At the HSE06+D3 level, a 2D sheet of hafnium sulfide (HfS2) [R-3m] (3-layer slab) shows a mean nearest-neighbour (NN) spacing of 2.533 angstrom, a vertical height h between the lowest and highest atoms of 15.13 angstrom and an average layer spacing d_avg of 6.130 angstrom.
At the HSE06 level, the (100) face of In5PAs4 [Imm2] (8.5 Å thick film) shows a mean nearest-neighbour (NN) spacing of 2.586 angstrom, a film thickness measured between the outermost atomic centers of 7.029 angstrom and a smallest interatomic separation of 2.520 angstrom.
At the PBEsol level, the (100) surface of SmNi2B2C [I4/mmm] (5.4 Å film) shows a mean nearest-neighbour (NN) spacing of 1.830 angstrom, a film thickness measured between the outermost atomic centers of 3.798 angstrom and a smallest interatomic separation of 1.452 angstrom.
At the r2SCAN level, the (110) face of lanthanum cobalt nitride (La6Co2N) [C2/m] (14.9 Å thick film) shows a mean nearest-neighbour (NN) spacing of 2.419 angstrom, a film thickness measured between the outermost atomic centers of 13.30 angstrom and a smallest interatomic separation of 2.222 angstrom.
According to r2SCAN, the (100) face of Pt-Au-Zn compound Pt2AuZn6 [C2/m] (8.1 Å thick film) has a mean nearest-neighbour (NN) spacing of 2.564 angstrom, a film thickness measured between the outermost atomic centers of 6.830 angstrom and a smallest interatomic separation of 2.472 angstrom.
According to r2SCAN, the (10-11) face of Ni-Ag-Sn compound Ni2AgSn4 [R-3m] (10.9 Å thick film) has a mean nearest-neighbour (NN) spacing of 2.604 angstrom, a film thickness measured between the outermost atomic centers of 9.661 angstrom and a smallest interatomic separation of 2.558 angstrom.
According to HSE06, the (11-20) face of cesium scandium sulfide (CsScS2) [P63/mmc] (9.6 Å thick film) has a mean nearest-neighbour (NN) spacing of 2.723 angstrom, a film thickness measured between the outermost atomic centers of 9.405 angstrom and a smallest interatomic separation of 2.436 angstrom.
At the r2SCAN level, the (100) surface of Mg2Cd3Te5 [I-4m2] (6.9 Å film) shows a mean nearest-neighbour (NN) spacing of 2.773 angstrom, a film thickness measured between the outermost atomic centers of 5.029 angstrom and a smallest interatomic separation of 2.727 angstrom.